Li₂Tl₃NpSe₆ [C2/m, #12]
functional: r2SCAN+rVV10
mean atomic volume: 25.2 Å³/atom

Ca₂ScSe₃ [Fddd, #70]
functional: r2SCAN
mean atomic volume: 23.8 Å³/atom